1. monoclinic tin(IV) selenide (SnSe<sub>2</sub>) (P2<sub>1</sub>/c, no. 14): r²SCAN high-frequency dielectric constant ε<sub>∞</sub> (r2SCAN) 5.90 [experiment: SnSe2 (P-3m1): electronic permittivity = 9.4 (along c, infrared reflectivity)]
2. B4 magnesium selenide, (10-10) surface plane: the study of adsorption in HSE06+D4 (starting from r²SCAN's structures) adsorption energy ΔE_H calculated with HSE06+D4 1.82 eV
3. rhombohedral CoFe<sub>8</sub> (R-3, no. 148): r²SCAN heat of formation -0.06 eV atom⁻¹
4. MnCo2Ga8 (Cmmm), (001) surface: r²SCAN surface energy 1.16 J/m²
5. orthorhombic FeNiSi (Pnma, no. 62), (101) surface plane: r²SCAN surface energy 2.06 J/m²
6. trigonal Ge<sub>2</sub>K<sub>2</sub>O<sub>7</sub>Pb<sub>2</sub> (P-3, no. 147): r²SCAN K<sub>0</sub> 44 GPa
7. tetragonal La<sub>2</sub>Rh<sub>4</sub>Sb<sub>3</sub>Sn (P-4m2, no. 115): r²SCAN average volume per atom 21.7 Å³ per atom
8. tetragonal Ba<sub>3</sub>CoO<sub>5</sub> (I4/mcm, no. 140): r²SCAN largest atomic magnetic moment 2.91 Bohr magnetons, spontaneous magnetization 0.00 T, energy advantage of parallel spin alignment over the best alternative arrangement -2 meV per magnetic atom
9. orthorhombic I<sub>3</sub>InMg (Cmcm, no. 63), neutral iodine monovacancy (V<sub>I</sub>): r²SCAN+rVV10 net moment change per monovacancy (ΔM<sub>vac</sub>) 1 Bohr magnetons
10. tetragonal Ag<sub>8</sub>Al<sub>7</sub>InS<sub>16</sub> (I-4, no. 82): r²SCAN average volume per atom 21.6 Å³ per atom
11. MgAl2SiN4 (Pmn21): G0W0@r²SCAN theoretical minimum direct band gap (G0W0+SOC) 6.59 eV, theoretical minimum direct gap minus fundamental gap from G0W0 with spin-orbit coupling 0.15 eV
12. Nd5Ir2 (C2/c): r²SCAN density ρ 9.09 g/cc, formation energy with respect to competing phases -17 meV/atom, DOS at E<sub>F</sub> 0.94 per eV per atom
13. Zr2PdGa3 (Cm): r²SCAN heat of formation -0.72 eV atom⁻¹
14. tetragonal CsNaTe (P4/nmm, no. 129): r²SCAN+rVV10 theoretical E<sub>gap</sub> 2.60 eV
15. orthorhombic CaCuPd (Imma, no. 74), (100) surface plane: r²SCAN workfunction 3.46 eV
16. tetragonal Mn<sub>2</sub>Pd<sub>9</sub>Tl (P4/mmm, no. 123), (001) surface plane: r²SCAN ΔE_O* (r2SCAN) 1.15 eV, adsorption energy of CO calculated with the r²SCAN functional -1.88 eV, ΔE(O*) − ΔE(CO*) computed with r2SCAN 3.032 eV
17. monoclinic S<sub>2</sub>SeSnTl<sub>2</sub> (C2/m, no. 12): G0W0@r²SCAN (with r²SCAN's spin-orbit coupling added) theoretical minimum direct band gap (G0W0+SOC) 1.84 eV, theoretical minimum direct gap minus fundamental gap from G0W0 with spin-orbit coupling 0.11 eV
18. orthorhombic BHf<sub>4</sub>N<sub>2</sub> (Cmcm, no. 63): r²SCAN elongation of the equilibrium crystal shape 1.02, flatness of the crystal's equilibrium form 1.019, percentage of total facet area from the dominant form in the equilibrium morphology 37 %, area-averaged γ of the equilibrium crystal shape (ECS) 2.19 J/m², formation energy of a 5-nanometer particle -1.093 eV atom⁻¹, Wulff shape sphericity Ψ 0.93
19. Zr3TlS (Cmcm): r²SCAN heat of formation -0.86 eV atom⁻¹
20. rhombohedral I<sub>6</sub>TiV (R3, no. 146): r²SCAN theoretical E<sub>gap</sub> 0.21 eV
21. CuNb4Te2Se6 (C2/m): r²SCAN+D4 K<sub>0</sub> 43 GPa
22. rhombohedral NaRhSe<sub>2</sub> (R-3m, no. 166): r²SCAN+rVV10 shear elastic modulus 33 GPa, Young's modulus E 85 GPa
23. tetragonal AsPu<sub>5</sub>S<sub>4</sub> (I4/m, no. 87): r²SCAN heat of formation -2.04 eV atom⁻¹
24. CsAgTe2 (C2/m): HSE theoretical smallest direct gap 1.04 eV, theoretical band-gap energy (incl. SOC) 0.73 eV